Pt₃₅HgS₃₆ in Pmmm, No. 47 by r2SCANh -> total magnetic moment per atom 0.0 μ_B/atom
AlCoBeO₄ in Pnma, No. 62 by DFT-r2SCAN -> bulk modulus B 246 GPa
Ca16Si3Sb2Te7 in P1 by DFT-r2SCAN -> formation energy from the elements -1.3 eV atom⁻¹
double perovskite WCa₃O₆ by DFT-r2SCAN -> modulus of elasticity in shear 69 GPa, Young's modulus E 177 GPa
Mg3Co in P63cm by DFT-r2SCAN -> volume per atom 19 Å³/atom
Ga₄Ru₃Mn in Im3̄m, No. 229 by DFT-r2SCAN -> largest atom-resolved magnetic moment 3.57 μB, E(lowest non-FM order) − E(FM) -235 meV per magnetic atom
NbAlCa₂O₆ in R3, No. 146 by DFT-r2SCAN -> ρ 4.07 g/cm^3, energy above the convex hull of competing phases 84 meV atom⁻¹, crystal binding energy relative to isolated atoms 6.33 eV atom⁻¹
(0001) Rh₅Ge₃ surface in P3̄m1, No. 164 by DFT-r2SCAN -> surface energy γ 1.4 J/m2
RbSiF₅ in P3̄m1, No. 164 by r2SCAN+rVV10 -> volume per atom 16 Å³/atom
Au₂Ta₅TiHf₂ in Pmma, No. 51 by DFT-PBEsol -> volume per atom 18 Å³/atom
MoNi₂O₆ in P321, No. 150 by r2SCAN+U -> ρ 5.76 g/cm^3, energy above the convex hull of competing phases 171 meV atom⁻¹
(111) Ti₂BN surface in Cmcm, No. 63 by DFT-r2SCAN -> surface energy γ 2.1 J/m2